Q: What does r2SCAN+rVV10 give for B2 O6 Pu1 (001) [C2/c]?
A: The depth of the valence band maximum below the vacuum level in semilocal DFT is 7.79 eV and the semilocal EA is 6.18 eV.

Q: What does r2SCAN+U give for Cu2TiO3 [Pccm]?
A: The D_calc is 4.17 g/cm³ and the E_hull (compound itself excluded from the hull) is 61 meV atom⁻¹.

Task: estimate the r2SCAN meta-GGA result for Mg2 N4 Si1 Sn1 [I4̄2m].
Answer: D_calc 4.33 g/cm³, E_hull (compound itself excluded from the hull) 74 meV atom⁻¹ and cohesive energy 4.67 eV atom⁻¹

Task: estimate the PET-MAD, on structures that it relaxed and DFT didn't result for Ga1 Ge1 Hf1 (010) [Cmcm] (remark: on (010), next to Ge and Hf).
Answer: MLIP energy of adjacent coadsorbed H₂ fragments (MLIP-relaxed structures) 0.12 eV

Q: What does PET-MAD corrected by r2SCAN+U, by classical dynamics give for Ba1 O3 Th1 [Pnma] (element: O, temperature: 1200, vacancies: 2)?
A: The log₁₀ D_tr of O (or upper bound) at 1200 K for a vacancy fraction of 2% on its sublattice (classical MD, DFT-corrected potential) is -6.80 cm²/s, the log O-ion conductivity (or upper bound) at 1200 K with 2% O vacancies is -1.32 log₁₀ of S/cm and the O diffusion activation energy E_a (2% of O sites vacant, MD with a DFT-corrected MLIP) is 0.60 eV.

Task: estimate the HSE06+D3 result for Ag1 Ba1 Cu1 Te2 [Pnma].
Answer: calculated lowest direct bandgap 1.51 eV, calculated fundamental gap including spin–orbit effects 1.22 eV, D_calc 7.13 g/cm³ and E_hull (compound itself excluded from the hull) 3 meV atom⁻¹

Task: estimate the r2SCAN meta-GGA result for a neutral Ni vacancy in Th3NiPt2 [Cmcm] (Ni-rich).
Answer: formation enthalpy 1.69 eV

Q: What does r2SCAN meta-GGA give for O5 Rb2 Ti2 [P4̄3m]?
A: The self-trapping energy E_ST for electrons is 0.48 eV, the depth of the electron polaron state below the conduction band minimum is 1.09 eV and the Ti-centered electron polaron level depth is 1.09 eV.

Task: estimate the r2SCAN meta-GGA result for Fe4 Si1 Sn1 Ti2 (111) [P4/mmm].
Answer: E_surf 2.17 J m-2

Q: What does r2SCAN meta-GGA give for the (100) surface of Cr3Te4 [I-43m] (remark: on (100), C nearest to Te, O to Cr)?
A: The CO₂ dissociated-state energy with the fragments next to each other (r2SCAN meta-GGA) is 1.73 eV.

Task: estimate the r2SCAN+rVV10 result for B3 Ca4 Li1 N6 [Im3̄m].
Answer: formation enthalpy -1.39 eV atom⁻¹

Task: estimate the r2SCAN+rVV10 result for La1 Si1 Te3 [P2₁/c].
Answer: volume per atom 32.1 Å³ per atom

Task: estimate the r2SCAN+rVV10 result for Sc3RhS6 [Fdd2].
Answer: G-modulus 39 GPa and elastic modulus (E) 97 GPa

Q: What does r2SCAN meta-GGA give for CsCl-type CoAl (treated as non-magnetic)?
A: The volume per atom is 11.2 Å³ per atom.

Q: What does evGW0 give for Ga1 In3 Nb4 Pt4 [I4̄2m]?
A: The calculated energy gap is 0.91 eV.

Task: estimate the r2SCAN meta-GGA result for CoNi8 [I4/mmm].
Answer: K_0 223 GPa

Task: estimate the r2SCAN+U result for Ba3VO5 [I4/mcm].
Answer: formation enthalpy -2.94 eV atom⁻¹

Q: What does derived from the study of a defect (r2SCAN, against HSE06's band edges), and from the study of self-trapping (r2SCAN, with the carrier's self-interaction removed) give for Bi1 O6 Sr2 V1 [Cmc2₁]?
A: The hole-to-proton replacement energy is -0.74 eV.

Task: estimate the HSE06 hybrid DFT result for K1 O2 Sb1 [C2/c].
Answer: calculated energy gap 2.91 eV

Task: estimate the r2SCAN meta-GGA result for Cu3 S3 Y1 [R3̄].
Answer: volume per atom 17.5 Å³ per atom

Q: What does r2SCAN+rVV10 give for CsCuMoTe4 [I-4]?
A: The formation enthalpy is -0.41 eV atom⁻¹.

Q: What does HSE06 hybrid DFT give for La5 O12 Sm3 [P3m1] (remark: 4f levels left out)?
A: The calculated lowest direct bandgap is 5.48 eV and the calculated fundamental gap including spin–orbit effects is 5.27 eV.

Q: What does r2SCAN meta-GGA give for Dy2O3 [Ia-3]?
A: The D_calc is 8.33 g/cm³ and the E_hull (compound itself excluded from the hull) is -613 meV atom⁻¹.
Measurements on Dy2O3 (Ia-3) find a density of 8.16 g/cm³.

Q: What does r2SCAN meta-GGA give for Ni3InSnSe2 [R-3m]?
A: The magnetic moment is 0.00 μ_B/atom.